Compound  Symmetry  Method  Remark  Enthalpy of formation [eV atom⁻¹]
Pd₄SrO₈  R3̄m  r²SCAN  -  -0.8
Ti2SiGe  Pmmm  PET-OMAD-S (machine-learned potential)  -  -0.6
NbTa₂SiC₄  P3m1  PBEsol  -  0.1
Pt₃S₄Se₂  C2/m  HSE06+D3(BJ)  -  -0.5
Ru₂ScP₂  I4/mmm  PBEsol  -  -1.0
GaZnAuTi  Pmmm  vdW-DF  -  -0.3
PdHfGeSi  Pmn2₁  PET-OMat-S (machine-learned potential)  -  -0.4
Zn₂Ni₂Ca  I4/mmm  HSE06  -  -0.2
AlZn₂Sc  P4/mmm  PBEsol  -  -0.3
Ba2GeSe4  P21/m  rSCAN  doubtful: it includes the strain energy of another functional's geometry  -1.6
CdHg2ZnTe4  Amm2  r²SCAN  -  -0.4
TiSn₂S₂Se₄  P3m1  HSE06+D3(BJ)  -  -0.8